Simulation summary

According to GGA-PBEsol, L12 PdCu<sub>3</sub> [Pm-3m, no. 221] (remark: doubtful) has a Fermi velocity averaged over the Fermi surface of 6.927 10⁵ m/s.
According to GGA-PBE, CoAu2Ag [Pmm2] (+1.5% biaxial strain in the (001) plane, other dimensions held) has a Fermi velocity averaged over the Fermi surface of 2.639 10⁵ m/s, a spin polarization ratio near the Fermi energy of -70.81 %, a maximum local spin moment of 1.857 μB and an average in-plane stress (tensile positive) of 4.165 GPa.